Computed values

AsIn5P2Sb2 [#8] by DFT (PBEsol) -> volume 29.4 Å³/atom